First-principles data

* SnLaTe3 (C2/m): r2SCAN+rVV10 hole effective mass at 7° from the normal to the ab plane 0.16 m_0, hole eff. mass (b direction) 0.59 m_0, hole band mass in a direction inclined at 7° to [100] 2.0 m_0
* Mn3GeC (Cmcm): r²SCAN free-carrier plasma frequency 2.44 eV, root-mean-square Fermi velocity 2.72 ×10⁵ m/s, ρ_0λ product 24.4 ×10⁻¹⁶ Ω m², minimum unscreened plasma frequency 1.51 eV, max. plasma freq. 2.91 eV, product of bulk resistivity and mean free path (ρ_0λ) along the optimal axis 18.5 ×10⁻¹⁶ Ω m²
* In3Ir2Sr4 (C2/m), 193Ir Mössbauer spectrum: r²SCAN Ir IS vs. Ir metal 0.49 mm/s
* ScAgAuGa (F-43m): r²SCAN per-atom electron population of the occupied Ga(4s) states 1.3, mean energy of the filled gallium 4s states measured from the Fermi level -6.81 eV, per-atom electron population of the occupied Ga(4p) states 2.8, mean energy of the filled gallium 4p states measured from the Fermi level -3.20 eV